Ni(CH3NC(CH3)NCH2) adsorbed on Ni/Si-terminated NiSi(010) (axes b < a < c)
functional: rev-vdW-DF2
shortest Ni-Si distance (adsorbate Ni, surface Si): 2.18 angstrom
shortest bond between an Ni atom of the adsorbate and an Ni atom of the surface: 2.39 angstrom
shortest C-Si distance (adsorbate C, surface Si): 1.95 angstrom
shortest N-Si distance (adsorbate N, surface Si): 1.82 angstrom
longest intra-adsorbate C-N bond length: 1.46 angstrom
internal C-C bond length of the adsorbate: 1.50 angstrom